r2SCAN predicts that URu3B2 [No. 191] has a U atomic magnetic moment μ(U) of 1.72 μ_B and a Ru atomic magnetic moment μ(Ru) of -0.20 μ_B.